Computed values

formula  symmetry  method  highest phonon frequency [cm-1]  mean phonon frequency [cm-1]  Debye temperature of the mean phonon frequency [K]  widest phonon gap [cm-1]  zero point energy [meV/atom]  isochoric specific heat at 298 K [J/(g K)]
Ba2Pt intermetallic  R-3m, No. 166  r2SCAN+rVV10  108  70  135  0  13.1  0.158